DFT results

Q: What does DFT (PBE) give for B2 AuZn?
A: The electronic DOS in a window of about ±0.2 eV centered on the Fermi energy is 0.245 states/eV per atom, the Fermi velocity averaged over the Fermi surface is 14.52 10⁵ m/s, the free-carrier plasma energy averaged over all directions is 9.335 eV and the product of resistivity and electron mean free path, averaged over directions is 8.360 10⁻¹⁶ Ω m².

Q: What does DFT-LDA give for B2 NiGa (space group Pm-3m)?
A: The electronic DOS in a window of about ±0.2 eV centered on the Fermi energy is 0.406 states/eV per atom and the Fermi velocity averaged over the Fermi surface is 7.292 10⁵ m/s.